## m-hafnium oxide, H(i)–Mg(Hf) pair, net spin moment: 1 μB for charge -2, 0 μB for charge -3, metastable defect configuration for charge -2
HISS results
remark: one charge is never the lowest (negative U); the pair isn't bound at some charges; such values missed their lab check
vertical photoionization energy (electron release from charge -3): 4.76 eV